Pb8Cd2Te3SSe6 (space group Pm)
functional: DFT-r2SCAN
remark: doubtful: it includes the strain energy of another functional's geometry
enthalpy of mixing ΔH_mix from the R3m end members Pb4CdS2Se3 and Pb4CdTe2Se3: 5.159 meV atom⁻¹

Ti6C2N (space group P42/mnm)
functional: vdW-DF-C09
DOS within ~0.4 eV of EF: 0.620 states/eV per atom

V2InYO8 (space group No. 119)
functional: TM
electron effective mass m*: 1.75 m_0

Hg3BeSe2Te2 (space group No. 25), neutral Hg on the Te site (next to 4 Hg), 32 atoms per supercell
functional: DFT-HSE06
computed widest gap in the density of states around EF: 0.926 eV
computed E_LUMO − E_HOMO: 0.926 eV

BiHgAs (space group No. 160)
functional: DFT-PBEsol
DOS within ~0.2 eV of EF: 0.331 states/eV per atom
average band velocity magnitude at EF: 7.782 10⁵ m/s
VRH shear modulus G: 12.66 GPa
VRH Young's modulus: 32.75 GPa
elastic tensor component C11: 51.91 GPa
elastic tensor component C12: 26.29 GPa

ordered Hf0.5Zr0.5B2 (space group No. 191), Na substituting for Zr, substituted fraction x = 1/4
functional: r2SCAN+D3(BJ)-ATM
ΔE_sub: 4.5 eV

CoSb2O3Br2, S substituting for O (site 2 of 2) in a sheet, substituted fraction x = 1/12
functional: DFT-r2SCAN
remark: not the ground state; doubtful
ionization potential (IP): 6.0 eV

ordered Sr0.5Ca2.5IrO6 (space group No. 1)
functional: DFT-PBEsol
remark: doubtful
total magnetic moment per atom: 0.0 Bohr magnetons per atom

aluminium oxide(10-10) surface (space group No. 194), slab thickness = 5.2 Å
functional: DFT (LDA)
electron affinity: 3.7 eV
observed: Al2O3 (phase not stated): electron affinity = 1.92 eV

V2TiBaO8(10-10) surface (space group No. 164), slab thickness = 9.5 Å
functional: vdW-DF3-opt1
remark: doubtful: it includes the strain energy of another functional's geometry
specific surface energy: 1.2 J/m2

MoTa2Zr2C5 (space group No. 12), neutral Zr-site vacancy, 30 atoms per supercell
functional: DFT-HSE06
DOS within ~0.4 eV of EF: 0.223 states/eV per atom

NbZr2CN2(10-10) surface (space group No. 164), slab thickness = 11.1 Å
functional: DFT-HSE06
computed band gap Eg: 0.0 eV